Q: What does r2SCAN give for the (100) facet of GeS₂ (space group Fdd2) (6.4 Å slab)?
A: The EA is 4.18 eV.

Task: estimate the r2SCAN result for the (101̄0) facet of NaGeSb (space group P6₃mc) (13.9 Å slab).
Answer: work function φ 3.83 eV

Q: What does r2SCAN give for the (110) facet of ZrV₄Ru₅ (space group P4/mmm) (4.2 Å slab)?
A: The mean nearest-neighbour distance is 2.446 angstrom, the slab thickness between the outermost nuclei is 2.460 angstrom and the shortest interatomic distance d_min is 2.367 angstrom.

Task: estimate the HSE06 result for a neutral Ga vacancy (site 3 of 6) in Ga6AlN7 (space group Cm) (28-atom cell) (remark: doubtful: the moment doesn't fit the electron count, so bands are partly filled on this k-mesh).
Answer: computed widest band gap in the vicinity of the Fermi level 1.343 eV, computed E_LUMO − E_HOMO 0.000 eV, total magnetization of the cell 2 μB and largest single-site spin moment (m_max) 0.664 μB

Q: What does PBEsol give for Ge substituting for As (site 2 of 4) in Mn4As6S3 (space group R3m) (1 in 12)?
A: The substitution energy is 0.27 eV.

Q: What does PET-OMat-S (machine-learned potential) give for 1T-TiTe₂ (remark: doubtful: it includes the strain energy of another functional's geometry)?
A: The ΔE_f is -0.70 eV per atom.
When it is measured, the formation enthalpy is -50.9 kcal/mol.

Task: estimate the HSE06 result for LaZnSi (space group F222).
Answer: electronic density of states near the Fermi level (within about 0.4 eV) 0.444 states/eV per atom

Task: estimate the HSE06 result for Mg₆CrMnO₈ (space group P4/mmm).
Answer: electronic density of states near the Fermi level (within about 0.4 eV) 0.009 states/eV per atom and largest single-site spin moment (m_max) 4.379 μB

Q: What does BEEF-vdW give for PtNb₂Te₆ (space group C2/m)?
A: The mean atomic volume is 28.8 Å^3/atom.

Q: What does LDA give for Al substituting for Ge (site 2 of 6) in Ge8S3Se3Te2 (space group Cm) (1 in 16)?
A: The total magnetization of the cell is 0.974 μB and the largest single-site spin moment (m_max) is 0.444 μB.

Q: What does HSE06 give for Lu substituting for W (12-fold site) in W (space group Pm-3n) (1 in 32)?
A: The electronic density of states near the Fermi level (within about 0.4 eV) is 0.406 states/eV per atom.

Q: What does PBEsol give for a neutral missing indium atom (site 2 of 2) in Mg₅In₄Ga (space group P4/mmm) (40-atom cell, chemical potentials of the pure elements) (remark: doubtful)?
A: The ΔE_f is 0.97 eV.

Q: What does optPBE-vdW give for the (010) facet of MgZn₂Te₃ (space group Cc) (13.2 Å slab) (remark: doubtful: it includes the strain energy of another functional's geometry)?
A: The specific surface energy is 0.40 J/m2.

Q: What does r2SCAN give for a neutral missing oxygen atom (4-fold site) in RbFeS₂O₈ (space group P3̄) (36-atom cell, chemical potentials of the pure elements) (remark: not the ground state)?
A: The ΔE_f is 2.70 eV.

Q: What does PBEsol give for HfVAu₄ (space group P4/mmm) (remark: without LO-TO splitting)?
A: The highest phonon wavenumber at q = 0 (without LO–TO splitting) is 207 cm⁻¹.

Task: estimate the MACE-MPA-0 (machine-learned potential) result for YNiCu (space group Pmma) (remark: without LO-TO splitting).
Answer: highest phonon wavenumber at q = 0 (without LO–TO splitting) 221 cm⁻¹

Task: estimate the PET-OMat-S (machine-learned potential) result for PtNi₃Cu₂Al₄ (space group P3m1).
Answer: bulk modulus B_0 138 GPa

Q: What does SevenNet-0 (machine-learned potential) give for CsRbTe (space group P4/nmm)?
A: The mean atomic volume is 56.7 Å^3/atom.

Q: What does mTASK give for a freestanding sheet of NbS₂H (space group R3m) (3L) (remark: doubtful)?
A: The ionization potential is 6.56 eV.

Q: What does HSE06 give for neutral aluminum on the gold site in Sr₂AuAl (space group R3m) (52-atom cell, chemical potentials of the pure elements) (remark: doubtful: it includes the strain energy of another functional's geometry)?
A: The ΔE_f is 1.03 eV.

Task: estimate the r2SCAN+rVV10 result for the (110) facet of MgNi₂H₃ (space group Cmce) (9.9 Å slab).
Answer: electronic density of states near the Fermi level (within about 0.2 eV) 0.249 states/eV per atom

Task: estimate the r2SCAN result for the (001) facet of MoPt₂ (space group Immm) (4.1 Å slab).
Answer: work function φ 5.72 eV

Q: What does HSE06 give for a (112̄0) thin film of SrIn₂SnO₆ (approximately 11 Å thick, indexed in the unit cell of the ordered structure)?
A: The computed bandgap is 3.27 eV.

Task: estimate the PBEsol result for antimony incorporated on the tin sublattice (site 1 of 2) in Pb₂Sn₄S₃Se₃ (space group P2/m) (1-in-8 replacement).
Answer: substitution energy 1.00 eV